Calculations on CsGe (space group P-43n, #218) with the study of doping limits (r²SCAN, against HSE06's band edges) yield a p-type doping limit above the VBM of -0.06 eV, an n-type doping limit below the conduction band minimum of 0.19 eV and a lesser of the p-type doping limit above EV and the n-type doping limit below EC of -0.06 eV.
With the study of doping limits (r²SCAN, against HSE06's band edges), we obtain for MgAl2SnP4 (space group Pc) a p-type doping limit above the VBM of 0.96 eV, an n-type doping limit below the conduction band minimum of 0.37 eV and a lesser of the p-type doping limit above EV and the n-type doping limit below EC of 0.37 eV.